First-principles data

| Formula | Symmetry | Functional | Result |
|---|---|---|---|
| MgCdS2 | P-4m2 | PET-OMat-S+D3(BJ) (machine-learned potential) | volume 23.7 Å³/atom |
| Sc5InAlN7 | R3m, #160 | r2SCAN+D3(BJ) | theoretical band gap 0.93 eV |